Crystal  Symmetry  Case  Theory  Remark  Defect formation energy [eV]
HfTi2SnS8  P2/m, monoclinic  neutral sulfur vacancy (next to 2 Sn and 1 Ti), 24-atom supercell, elemental reference states  r2SCAN+D3(BJ)  -  1.79
Ga5BAs6  Cm, monoclinic  neutral gallium vacancy (site 4 of 5), 72-atom supercell, elemental reference states  PET-OMAD-S (machine-learned potential)  -  2.35
Y3Ni2AuIn3  P31m, trigonal  neutral oxygen in an interstitial position, 27-atom supercell, elemental reference states  DFT-PBEsol  -  -4.12
Sr2ScAu4Ga3  P-4m2  neutral Au-on-Ga antisite (5-fold site), 30-atom cell, from the pure elements  GAM  doubtful: it includes the strain energy of another functional's geometry  0.62
La3Pt2Pd2Ge4  Immm  neutral La vacancy (14-fold site), 33-atom cell, from the pure elements  rMS-RPBEl  doubtful: it includes the strain energy of another functional's geometry  4.40
W3MoSe6Te2  Imm2, orthorhombic  neutral molybdenum antisite on the tellurium site, 24-atom supercell, elemental reference states  DFT-PBEsol  doubtful: it includes the strain energy of another functional's geometry  4.27
V2MoCo  Fm-3m  neutral Co vacancy, 32-atom cell, from the pure elements  MACE-MPA-0 (machine-learned potential)  -  3.18
Sc4Ag2ZnAl  R-3m, rhombohedral  neutral aluminum vacancy, 32-atom supercell, elemental reference states  SevenNet-0 (machine-learned potential)  -  1.53
Cd6HgTe7  P1  neutral H interstitial, 28-atom cell, from the pure elements  DFT-PBEsol  -  1.42
La2ScFeO6  P-1, triclinic  neutral oxygen vacancy (site 2 of 3), 30-atom supercell, elemental reference states  DFT-PBEsol  not the ground state  4.42
La2Pd4GaAl3  C222, orthorhombic  neutral aluminum vacancy (4-fold site), 30-atom supercell, elemental reference states  DFT-PBEsol  -  1.87
La2Rh4AuAs3  P-4m2, tetragonal  neutral arsenic vacancy (4-fold site), 30-atom supercell, elemental reference states  DFT-PBEsol  -  2.08
Pt5SSe9  P3m1, trigonal  neutral selenium vacancy (site 7 of 9), 45-atom supercell, elemental reference states  HSE06+D3(BJ)  doubtful: it includes the strain energy of another functional's geometry  2.53
V2MoSi  P42/mmc, tetragonal  neutral molybdenum vacancy, 32-atom supercell, elemental reference states  r2SCAN+D3(BJ)-ATM  doubtful: it includes the strain energy of another functional's geometry  2.85
Ta2Ti3C5  R-3m, rhombohedral  neutral carbon vacancy (next to 3 Ta and 3 Ti), 40-atom supercell, elemental reference states  DFT-PBEsol  -  0.79
MgSc3N  Pm-3m  neutral Mg vacancy, 35-atom cell, from the pure elements  DFT (LDA)  doubtful: it includes the strain energy of another functional's geometry  2.30